1. ordered In0.5Ga0.25Al0.25P (Cm): PBEsol volume 22.7 Å³/atom
2. ordered Hf1.5Zr1.5N2 (Cm): PW91 volume 14.4 Å³/atom